* tungsten (110) surface with an ordered (2×1) oxygen adlayer in three-fold hollows at half-monolayer coverage, reaction Hf(NMe2)4 → Hf(NMe2)3* + NMe2* (Hf(NMe2)4 = tetrakis(dimethylamido)hafnium) at a full inhibitor layer of aniline (bound by aniline → C6H6N* + ½ H2; 3.5 per nm²), less one molecule per cell,, 1.70 nm² cell: rev-vdW-DF2//r²SCAN+rVV10 (remark: not checked against measurements; from a constrained structure, not a true saddle) transition-state energy (relative to the separated reactants) 0.28 eV, activation barrier (from the adsorbed state) 1.18 eV
* Si0.5Ge0.5(100), with OH on each dimer's Si and H on its Ge, on alternate sides of the row, reaction Ge-H* + MoOCl4 → Ge-MoOCl3* + HCl, 1.22 nm² cell: r²SCAN+rVV10 (remark: this method missed its lab check on barriers; one random arrangement of the alloy) transition-state energy (relative to the separated reactants) -0.78 eV
* hydroxylated m-ZrO₂(1̄11) surface (4.5 bridging OH/nm²), reaction MoCl5 → MoCl4* + Cl* at a full inhibitor layer of acetylacetone (enol) (bound by Hacac + OH* → C5H7O2* + H2O; 3.0 per nm²), 1.33 nm² cell: rev-vdW-DF2//r²SCAN+rVV10 (remark: not checked against measurements; the inhibitors move aside, over an unknown barrier; the top may be a constrained point on the way into the layer) transition-state energy (relative to the separated reactants) 1.21 eV, shift of the transition-state energy by the inhibitor (inhibited less uninhibited surface, each at its best site) 3.69 eV
* amorphous HfO₂ surface bearing 6.7 OH groups per nm², reaction GaCl3 → GaCl2* + Cl* at a full inhibitor layer of aniline (bound by aniline + OH* → C6H6N* + H2O; 4.2 per nm²), less one molecule per cell,, 1.19 nm² cell: HSE06-D3(BJ)//r²SCAN+rVV10 (remark: not checked against measurements; one patch of a glass that a learned potential made) transition-state energy (relative to the separated reactants) -0.86 eV, activation barrier (from the adsorbed state) 0.36 eV, shift of the transition-state energy by the inhibitor (inhibited less uninhibited surface, each at its best site) 0.96 eV
* amorphous SiO₂ surface bearing 4.1 OH groups per nm², reaction O-H* + Mo(MeCp)(CO)2(NO) → O-Mo(CO)2(NO)* + MeCpH (Mo(MeCp)(CO)2(NO) = dicarbonyl(methylcyclopentadienyl)(nitrosyl)molybdenum) at a full inhibitor layer of (dimethylamino)trimethylsilane (bound by SiMe3(NMe2) + H* → SiC3H9* + C2H7N; 2.8 per nm²), less one molecule per cell,, 1.45 nm² cell: r²SCAN+rVV10 (remark: not checked against measurements; from a constrained structure, not a true saddle; one patch of a glass that a learned potential made; the slab has a lower form) transition-state energy (relative to the separated reactants) 0.49 eV, activation barrier (from the adsorbed state) 1.21 eV, shift of the transition-state energy by the inhibitor (inhibited less uninhibited surface, each at its best site) -0.13 eV
* amorphous Al₂O₃ surface bearing 7.2 OH groups per nm², reaction Si2H6 → SiH2(SiH3)* + H* (with one of the surface's OH pulled off it and onto the Si, so that the unit has no bond to the surface), 1.11 nm² cell: rev-vdW-DF2//r²SCAN+rVV10 (remark: r2SCAN+rVV10 missed its lab check on barriers; a lower path may exist; one patch of a glass that a learned potential made; the saddle may be that of another motion; the slab has a lower form) transition-state energy (relative to the separated reactants) 0.87 eV
* a-Si₃N₄ with 4.3 NH₂/nm² and 4.3 NH/nm², reaction [C8H17O3P]H* + Hf(NMe2)4 → [C8H17O3P]Hf(NMe2)3* + HNMe2 (Hf(NMe2)4 = tetrakis(dimethylamido)hafnium) at a full inhibitor layer of octylphosphonic acid (bound by OctPO3H2 + NH2* → PC8H18O3* + NH3; 4.3 per nm²), 1.16 nm² cell: ωB97M-V//r²SCAN+rVV10 (remark: not checked against measurements; from a constrained structure, not a true saddle; its edge-sharing tetrahedra may be unusually reactive; one patch of a glass that a learned potential made; the slab has a lower form) transition-state energy (relative to the separated reactants) 2.96 eV, activation barrier (from the adsorbed state) 3.69 eV
* bare TiN(100), reaction [C4H10O3P]* + Mo(CO)6 → [C4H10O3P]Mo(CO)5* + CO at a full inhibitor layer of butylphosphonic acid (bound by BuPO3H2 → PC4H10O3* + ½ H2; 5.6 per nm²), less one molecule per cell,, 1.78 nm² cell: optB88-vdW//r²SCAN+rVV10 (remark: not checked against measurements; from a constrained structure, not a true saddle) transition-state energy (relative to the separated reactants) 3.19 eV
* clean Cu(111), reaction HfCl4 → HfCl3* + Cl* at a full inhibitor layer of butyltrihydroxysilane (bound by Si(nBu)(OH)3 → SiC4H11O3* + ½ H2; 5.4 per nm²), 1.48 nm² cell: r²SCAN+rVV10 (remark: not checked against measurements; from a constrained structure, not a true saddle; includes a rearrangement of the surface; the reference layer relaxed to a lower form; the top may be a constrained point on the way into the layer) transition-state energy (relative to the separated reactants) 1.04 eV, shift of the transition-state energy by the inhibitor (inhibited less uninhibited surface, each at its best site) 2.15 eV
* amorphous WO₃ with 4.1 OH/nm² (model of the native oxide on W), reaction O-H* + MoO2Cl2 → O-MoO2Cl* + HCl at a full inhibitor layer of butylphosphonic acid (bound by BuPO3H2 + OH* → PC4H10O3* + H2O; 1.4 per nm²), less one molecule per cell,, 1.46 nm² cell: HSE06-D3(BJ)//r²SCAN+rVV10 (remark: not checked against measurements; a lower path may exist; from a constrained structure, not a true saddle; one patch of a glass that a learned potential made; the constraint may raise the top) transition-state energy (relative to the separated reactants) -0.09 eV, activation barrier (from the adsorbed state) 0.86 eV, shift of the transition-state energy by the inhibitor (inhibited less uninhibited surface, each at its best site) 0.23 eV
* bare Ru(0001), reaction Hf(NMe2)4 → Hf(NMe2)3* + NMe2* (Hf(NMe2)4 = tetrakis(dimethylamido)hafnium) at a full inhibitor layer of butyltrihydroxysilane (bound by Si(nBu)(OH)3 → SiC4H11O3* + ½ H2; 5.1 per nm²), less one molecule per cell,, 1.57 nm² cell: optB88-vdW//r²SCAN+rVV10 (remark: not checked against measurements; from a constrained structure, not a true saddle; the reference layer relaxed to a lower form) transition-state energy (relative to the separated reactants) 3.49 eV, activation barrier (from the adsorbed state) 4.32 eV, shift of the transition-state energy by the inhibitor (inhibited less uninhibited surface, each at its best site) 6.05 eV
* GaN(0001) surface terminated by OH on three quarters of the top Ga and by H₂O on the remaining quarter, reaction O-H* + MoF6 → O-MoF5* + HF, 1.05 nm² cell: HSE06-D3(BJ)//r²SCAN+rVV10 (remark: r2SCAN+rVV10 missed its lab check on barriers; a higher saddle may lie on the way; the polar slab has an unscreened field; the slab has a lower form) transition-state energy (relative to the separated reactants) -1.19 eV
* clean CoSi₂(111) terminated by a Si-Co-Si trilayer, reaction HfCl4 → HfCl3* + Cl* at a full inhibitor layer of butanethiol (bound by BuSH → C4H9S* + H*; 3.6 per nm²), less one molecule per cell,, 1.10 nm² cell: rev-vdW-DF2//r²SCAN+rVV10 (remark: not checked against measurements; the top may be a constrained point on the way into the layer) transition-state energy (relative to the separated reactants) -0.26 eV, shift of the transition-state energy by the inhibitor (inhibited less uninhibited surface, each at its best site) 0.54 eV
* wurtzite-phase ZnO(0001) hydroxylated to a coverage of 5.6 bridge-bonded OH per nm², reaction MoO2Cl2 → MoO2Cl* + Cl* at a full inhibitor layer of (dimethylamino)trimethylsilane (bound by SiMe3(NMe2) + H* → SiC3H9* + C2H7N; 2.8 per nm²), less one molecule per cell,, 1.44 nm² cell: r²SCAN+rVV10 (remark: not checked against measurements; the polar slab has an unscreened field) transition-state energy (relative to the separated reactants) -1.97 eV, activation barrier (from the adsorbed state) 0.41 eV, shift of the transition-state energy by the inhibitor (inhibited less uninhibited surface, each at its best site) 1.45 eV, reaction energy (from the separated reactants to the adsorbed products) -2.61 eV
* clean Pt(111), reaction C4H7O* + H2 → butanal + H* at a full inhibitor layer of butanal (bound by butanal → C4H7O* + ½ H2; 5.4 per nm²), 1.67 nm² cell: rev-vdW-DF2//r²SCAN+rVV10 (remark: r2SCAN+rVV10 missed its lab check on layers' densities and losses; a barrierless path may exist; a higher saddle may lie on the way; an unconfirmed saddle) transition-state energy (relative to the separated reactants) 0.59 eV
* clean Mo(110), reaction AlCl3 → AlCl2* + Cl* at a full inhibitor layer of butanethiol (bound by BuSH → C4H9S* + ½ H2; 5.9 per nm²), less one molecule per cell,, 1.54 nm² cell: rev-vdW-DF2//r²SCAN+rVV10 (remark: not checked against measurements; the top may be a constrained point on the way into the layer) transition-state energy (relative to the separated reactants) 0.20 eV, shift of the transition-state energy by the inhibitor (inhibited less uninhibited surface, each at its best site) 2.63 eV